DFT results

We ran r2SCAN+rVV10 shifted to the HSE06 gap on C8H12CuN6O8 in P21/c and found that its refractive index at 589 nm for light polarized nearly perpendicular to the ab plane is 1.60, its refractive index at 589 nm in a direction 8° from the a axis is 1.69 and its n_b(589 nm) is 1.80.

We ran r2SCAN+rVV10 shifted to the HSE06 gap on C5H6N4O3 in P21/c and found that its n_b(589 nm) is 1.76, its refractive index at 589 nm for light polarized nearly perpendicular to the ab plane is 1.90 and its refractive index at 589 nm in a direction 9° from the a axis is 1.93.

We ran r2SCAN+U shifted to the HSE06 gap on Br2I4K2U in C2/m and found that its refractive index at 589 nm in a direction 23° from the a axis is 1.89, its n at 589 nm along the indicatrix axis 14° from the crystallographic c axis is 1.95 and its refractive index n at 6° from [010] (λ = 589 nm) is 1.95.

When lishizhenite (ZnFe2(SO4)4·14H2O) is calculated with r2SCAN+U+rVV10 shifted to the HSE06 gap, the refractive index at 589 nm in a direction 46° from the a axis is 1.57, the refractive index n at 49° from [010] (λ = 589 nm) is 1.60 and the refractive index n at 48° from [010] (λ = 589 nm) is 1.63.

When Na2U2O7 in C2/m is calculated with r2SCAN shifted to the HSE06 gap, the n_b(589 nm) is 1.99, the refractive index at 589 nm in a direction 53° from the a axis is 2.02 and the n at 589 nm along the indicatrix axis 31° from the crystallographic c axis is 2.03.

When FeMg2Na3O6 in C2/m is calculated with r2SCAN+U shifted to the HSE06 gap, the refractive index along c* at a wavelength of 589 nm is 2.26, the refractive index along the a axis at 589 nm is 2.53 and the n_b(589 nm) is 2.55.

When bismuth orthoborate in P21/c is calculated with r2SCAN shifted to the HSE06 gap, the n at 589 nm along the indicatrix axis 52° from the crystallographic c axis is 2.03, the n_b(589 nm) is 2.08 and the refractive index at 589 nm in a direction 33° from the a axis is 2.12.

When Cd2LaLiO4 in Cmcm is calculated with r2SCAN shifted to the HSE06 gap, the refractive index along the a axis at 589 nm is 2.20, the n_b(589 nm) is 2.13 and the refractive index along the c axis at 589 nm is 2.13.

We ran r2SCAN shifted to the HSE06 gap on K2Ti(O2)F4·H2O in P21/c and found that its principal refractive index at 589 nm (axis close to the bc-plane normal) is 1.52, its n at 589 nm along the indicatrix axis 6° from the crystallographic c axis is 1.56 and its n_b(589 nm) is 1.62.

We ran r2SCAN shifted to the HSE06 gap on Ag2F7Pd in C2/c and found that its refractive index at 589 nm in a direction 18° from the a axis is 2.05, its n at 589 nm along the indicatrix axis 14° from the crystallographic c axis is 2.27 and its n_b(589 nm) is 2.52.

We ran r2SCAN+rVV10 shifted to the HSE06 gap on Bi3Se4Br in C2/m and found that its refractive index at 589 nm in a direction 57° from the a axis is 3.72, its n at 589 nm along the indicatrix axis 32° from the crystallographic c axis is 4.55 and its n_b(589 nm) is 4.63.

When BBaBiSe4 in C2/m is calculated with r2SCAN+rVV10 shifted to the HSE06 gap, the refractive index at 589 nm in a direction 39° from the a axis is 2.68, the n at 589 nm along the indicatrix axis 28° from the crystallographic c axis is 3.11 and the n_b(589 nm) is 3.60.

We ran r2SCAN+rVV10 shifted to the HSE06 gap on C20H14ClNO2 in P-1 and found that its refractive index at 589 nm in a direction 17° from the a axis is 1.74, its refractive index n at 23° from [010] (λ = 589 nm) is 1.97 and its n at 589 nm along the indicatrix axis 38° from the crystallographic c axis is 2.34.

We ran r2SCAN+U shifted to the HSE06 gap on CrFeMgO4 in Imma and found that its refractive index along the a axis at 589 nm is 2.10, its n_b(589 nm) is 2.08 and its refractive index along the c axis at 589 nm is 2.11.

When MgTiNi2Bi2 in I-42d is calculated with r2SCAN shifted to the HSE06 gap, the n_o(589 nm) is 4.28 and the refractive index along the c axis at 589 nm is 4.49.

We ran r2SCAN+U+rVV10 shifted to the HSE06 gap on Cl6FeMnTl2 in C2/m and found that its refractive index at 589 nm for light polarized nearly perpendicular to the ab plane is 2.04, its n_b(589 nm) is 2.05 and its refractive index at 589 nm in a direction 10° from the a axis is 2.06.

We ran r2SCAN+U+rVV10 shifted to the HSE06 gap on CsK2MnBr5 in I4/mcm and found that its n_o(589 nm) is 1.75 and its refractive index along the c axis at 589 nm is 1.77.

When Se2Te in P21/c is calculated with r2SCAN+rVV10 shifted to the HSE06 gap, the principal refractive index at 589 nm (axis close to the bc-plane normal) is 4.00, the n_b(589 nm) is 4.72 and the n at 589 nm along the indicatrix axis 3° from the crystallographic c axis is 4.82.

When C2H6BiN9OS in P-1 is calculated with r2SCAN+rVV10 shifted to the HSE06 gap, the refractive index n at 27° from [010] (λ = 589 nm) is 1.86, the refractive index at 589 nm in a direction 37° from the a axis is 2.00 and the n at 589 nm along the indicatrix axis 33° from the crystallographic c axis is 2.49.

We ran r2SCAN+rVV10 shifted to the HSE06 gap on Br8Cd2CsNp in P-3 and found that its n_o(589 nm) is 1.85 and its refractive index along the c axis at 589 nm is 1.91.

We ran r2SCAN shifted to the HSE06 gap + SOC on AgBiO2 in P63/mmc and found that its n_o(589 nm) is 2.76 and its refractive index along the c axis at 589 nm is 2.46.

We ran r2SCAN shifted to the HSE06 gap on KO12P3Zn4 in Pccn and found that its refractive index along the a axis at 589 nm is 1.61, its n_b(589 nm) is 1.60 and its refractive index along the c axis at 589 nm is 1.61.

We ran r2SCAN shifted to the HSE06 gap on CaF6Hf in Cmme and found that its refractive index along the a axis at 589 nm is 1.52, its n_b(589 nm) is 1.54 and its refractive index along the c axis at 589 nm is 1.54.

We ran r2SCAN+U shifted to the HSE06 gap on CsI6U in R-3 and found that its n_o(589 nm) is 2.08 and its refractive index along the c axis at 589 nm is 2.43.